Sr-Ca-Cd-Ga compound SrCaCdGa (F-43m); DFT-PBEsol; c44 30.48 GPa; orientationally averaged unscreened plasma frequency 4.978 eV; direction-averaged ρλ 13.38 10⁻¹⁶ Ω m²; Poisson's ratio from the Hill-averaged bulk and shear moduli 0.255; v_L (polycrystal) 3.639 km s⁻¹; polycrystalline shear wave velocity 2.088 km s⁻¹